## Ga$_5$Ni$_3$Zr$_2$ (Cmc2$_1$)
r²SCAN results
magnetization M: 0.00 Bohr magnetons per atom